* Ti3In (Pmmn): DFT-LDA (remark: doubtful: it includes the strain energy of another functional's geometry) energy difference ΔE with respect to the Pm-3m phase 2.55 meV per atom